Computed values

| formula | symmetry | method | theoretical energy band gap [eV] |
|---|---|---|---|
| cubic FrAlO₂ | Fd3̄m, no. 227 | r²SCAN | 4.88 |
| monoclinic SrZnPuO₅ | C2/c, no. 15 | HSE | 2.50 |
| Na2AgSbCl6 | R3 | HSE | 3.38 |
| cubic LaPd₇O₁₂ | Im3̄, no. 204 | HSE | 0.00 |